Calculated properties

crystal, space group, system, functional, surface formation energy [J/m^2]
monoclinic ScBi₂AlO₆ (010), "P2₁/c, #14", 11.2-Å-thick slab, MACE-MPA-0 (machine-learned potential), 0.7
hexagonal Ti₄InSiC₂ (11-20), "P-6m2, #187", 4.6-Å-thick slab, DFT (r2SCAN), 2.3